First-principles data

r2SCAN+rVV10 gives initially bare HfN(100), after adsorbing 7.4 F per nm² (0.81 nm² cell) (remark: from a provisional projection; r2SCAN+rVV10's magnetism here may be an artefact) a mean F-Hf ICOHP (added F bonded to 1 Hf) of -7.71 eV and a mean F-Hf bond order ICOBI (added F bonded to 1 Hf) of 0.92.